compound & space group & functional & result \\
\hline
Zn2SnSiN4 & No. 31 & HSE06 hybrid DFT & theoretical direct gap Eg^dir 2.56 eV; theoretical Eg^SOC 2.56 eV; theoretical direct band gap with SOC 2.56 eV \\
Cs2TcH9 & No. 189 & HSE06 hybrid DFT & theoretical direct gap Eg^dir 5.82 eV; theoretical Eg^SOC 5.71 eV \\